## CaAlBO4 in Pnma, (010) surface
r2SCAN results
surface energy: 1.29 J/m2

## RuOsTe4(1 0 0) surface in P212121, no. 19
r2SCAN+rVV10 results
surface energy: 1.26 J/m2

## LiMg3Pd8Sn4(1 1 0) surface in Pm-3m, no. 221
r2SCAN results
surface energy: 0.98 J/m2

## Zn3GaO4(2 1 3) surface in I-42m, no. 121
r2SCAN results
surface energy: 0.67 J/m2